GaTeCl, Sn substituting for Ga in a sheet, 1 in 12 by AM05 → total spin moment m_s of the cell 1 μ_B, max. atomic spin moment m_s 0.273 μ_B
SiGe5N8 (Pm, No. 6), C_N center (site 1 of 8), 1 in 16 by LDA → total spin moment m_s of the cell 0.996 μ_B, max. atomic spin moment m_s 0.546 μ_B
Sc2CS (R3m, No. 160), neutral Vac_Sc center (13-fold site), 28-atom cell by PBEsol → total spin moment m_s of the cell 2.999 μ_B
wulfenite (PbMoO4) (I41/a), neutral O vacancy, 24-atom cell by r2SCAN → total spin moment m_s of the cell 2 μ_B
YSc2InN4 (I-4m2, No. 119), neutral Vac_N center (next to 1 In, 3 Sc and 2 Y), 32-atom cell by PBE (remark: doubtful) → total spin moment m_s of the cell 0.197 μ_B, max. atomic spin moment m_s 0.021 μ_B
HfSSe (P-3m1, No. 164), I_S center, 1 in 8 by r2SCAN (remark: doubtful: the moment doesn't fit the electron count, so bands are partly filled on this k-mesh) → total spin moment m_s of the cell 0.555 μ_B, max. atomic spin moment m_s 0.103 μ_B
HfZrCrN3 (P3m1, No. 156), neutral N_i center, 36-atom cell by HSE06 → total spin moment m_s of the cell 1.085 μ_B, max. atomic spin moment m_s 2.376 μ_B
TaCl2I2 (Immm), neutral Cu interstitial, 30-atom cell by LDA (remark: doubtful: the moment doesn't fit the electron count, so bands are partly filled on this k-mesh) → total spin moment m_s of the cell 0.708 μ_B, max. atomic spin moment m_s 0.158 μ_B
Ba4Zr2HfTiO12 (I4mm, No. 107), N_O center (site 5 of 5), 8.33% N by optB88-vdW → total spin moment m_s of the cell 1 μ_B, max. atomic spin moment m_s 0.753 μ_B
InSe, Pb_In center in a sheet, 1 in 18 by PBE (remark: doubtful: the moment doesn't fit the electron count, so bands are partly filled on this k-mesh) → total spin moment m_s of the cell 0.500 μ_B, max. atomic spin moment m_s 0.052 μ_B
Ga3Al2P5 (Cm), neutral P-on-Ga antisite (site 2 of 3), 30-atom cell by LDA → total spin moment m_s of the cell 0.000 μ_B, max. atomic spin moment m_s 0.000 μ_B
In3AlPAs3 (P3m1), neutral In vacancy (site 1 of 3), 32-atom cell by PBEsol (remark: doubtful: the moment doesn't fit the electron count, so bands are partly filled on this k-mesh) → total spin moment m_s of the cell 0.898 μ_B, max. atomic spin moment m_s 0.199 μ_B
WMo3S8 (Pmm2), Bi substituting for Mo (site 2 of 3), 1 in 6 by PBE (remark: doubtful) → total spin moment m_s of the cell 0.099 μ_B, max. atomic spin moment m_s 0.018 μ_B
zinc-blende BP (F-43m), Be substituting for B, 1 in 27 by PBE (remark: doubtful: the moment doesn't fit the electron count, so bands are partly filled on this k-mesh) → total spin moment m_s of the cell 0.653 μ_B, max. atomic spin moment m_s 0.023 μ_B
MgBi2TiS6 (R3, No. 146), Zn_Bi center (site 2 of 2), 1 in 6 by PBEsol0 (remark: doubtful) → total spin moment m_s of the cell 0.500 μ_B, max. atomic spin moment m_s 0.067 μ_B
SnSiO4 (C2221, No. 20), Ga_Sn center, 1 in 4 by r2SCAN → total spin moment m_s of the cell 1 μ_B, max. atomic spin moment m_s 0.133 μ_B
ringwoodite (Mg2SiO4), Sb_Si center, 1 in 4 by HSEsol (remark: doubtful) → total spin moment m_s of the cell 0.500 μ_B, max. atomic spin moment m_s 0.106 μ_B
GaVC2 (R3m, No. 160), neutral Va_C center (next to 3 Ga and 1 V), 28-atom cell by PBE (remark: doubtful: the moment doesn't fit the electron count, so bands are partly filled on this k-mesh) → total spin moment m_s of the cell 1.556 μ_B, max. atomic spin moment m_s 0.963 μ_B
SnGeSi2O8 (Pm, No. 6), Bi_Sn center, 1 in 4 by PBE0 (remark: doubtful) → total spin moment m_s of the cell 0.500 μ_B, max. atomic spin moment m_s 0.092 μ_B
PbTiO3 (Cmm2, No. 35), N_O center (2-fold site), under -2.4% of biaxial strain in the (110) plane, 1 in 24 by r2SCAN → total spin moment m_s of the cell 1 μ_B, max. atomic spin moment m_s 0.566 μ_B
Mg2SnZn3S3Se3 (P31m, No. 157), Sb_Se center, 1 in 9 by HSE06 (remark: doubtful) → total spin moment m_s of the cell 1 μ_B
Cu2InGaO4 (C2/m, No. 12), neutral Vac_In center, 32-atom cell by r2SCAN (remark: doubtful) → total spin moment m_s of the cell 3 μ_B, max. atomic spin moment m_s 0.291 μ_B
InAl5N6 (Cm, No. 8), Mg_Al center (site 5 of 5), 1 in 15 by PBE → total spin moment m_s of the cell 0.924 μ_B, max. atomic spin moment m_s 0.106 μ_B
HfTi2VO8 (Pm, No. 6), Ta_Ti center (site 2 of 2), 1 in 4 by PBEsol (remark: doubtful: the moment doesn't fit the electron count, so bands are partly filled on this k-mesh) → total spin moment m_s of the cell 2.775 μ_B, max. atomic spin moment m_s 1.155 μ_B
BiSb3S2Te4 (Cm, No. 8), Mg_Sb center (site 3 of 3), 1 in 9 by vdW-DF-cx (remark: doubtful) → total spin moment m_s of the cell 0.000 μ_B, max. atomic spin moment m_s 0.000 μ_B
Al2PAs (P3m1, No. 156), neutral Vac_As center, 36-atom cell by revPBE+D3 (remark: doubtful) → total spin moment m_s of the cell 0.331 μ_B, max. atomic spin moment m_s 0.065 μ_B
HfSiC2 (P3m1, No. 156), Sb_Si center (site 2 of 2), 1 in 8 by rSCAN → total spin moment m_s of the cell 1 μ_B, max. atomic spin moment m_s 0.087 μ_B
BaSrTi2O6 (Imm2, No. 44), vanadium at the titanium position, 1 in 8 by PBE → total spin moment m_s of the cell 1.001 μ_B, max. atomic spin moment m_s 0.790 μ_B
MgCd2ZnO4 (Pm, No. 6), neutral Vac_Cd center (site 2 of 2), 32-atom cell by r2SCAN → total spin moment m_s of the cell 1.999 μ_B, max. atomic spin moment m_s 0.286 μ_B
CsLaS2 (R-3m, No. 166), Hf_La center, 1 in 7 by PBEsol (remark: doubtful) → total spin moment m_s of the cell 0.103 μ_B, max. atomic spin moment m_s 0.007 μ_B
In2Ga2AsP3 (R3m, No. 160), neutral Vac_In center (next to 1 As and 3 P), 32-atom cell by RPBE (remark: doubtful: the moment doesn't fit the electron count, so bands are partly filled on this k-mesh) → total spin moment m_s of the cell 0.684 μ_B, max. atomic spin moment m_s 0.082 μ_B
CoNiF4 (Cmmm), neutral Co-on-Ni antisite, 24-atom cell by PBE → total spin moment m_s of the cell 3 μ_B, max. atomic spin moment m_s 2.596 μ_B